Simulation summary

## the reaction C2H5* → CH3CH* + H* on Si/Ti-terminated Ti5Si3(0001)
rev-vdW-DF2 results
remark: the program warned about an electronic state; the barrier may be too low, as DFT didn't follow the whole path
C–H distance in the transition state, breaking bond: 1.96 Å
imaginary frequency of the transition state (magnitude, rigid slab): 553 1/cm
ΔZPE‡ (forward): -0.17 eV

## the transition state of the gas-phase silylation Ru(EtCp)2 + SiH4 → Ru(EtCp)(SiH3) + EtCpH, singlet path, step 2 of 2; EtCpH: 1-ethylcyclopentadiene
ωB97X-D3(BJ) results
hydrogen–carbon distance for the bond that the reaction forms: 1.60 Å
H-C MBO (bond formed on reaction): 0.37

## isolated Mo atom on unsupported graphene with a divacancy whose rim has 4 C sites occupied by O
RPBE on r²SCAN+rVV10 geometries results
remark: the same calculation in r2SCAN+rVV10 missed its lab check; a lower state that displaces an atom of the sheet isn't counted
E_sheet + E_free atom − E_sheet+atom at the most stable site: 1.26 eV
energy at the most stable site relative to an adatom on the pristine sheet: -1.43 eV

## gaseous Te(CF3)Cl, name: chloro(trifluoromethyl)tellurium
ωB97M-V//ωB97X-D3(BJ) results
ΔE for cation relaxation from the neutral equilibrium structure: -0.16 eV
ΔE_relax (anion, neutral geometry → anion geometry): -1.05 eV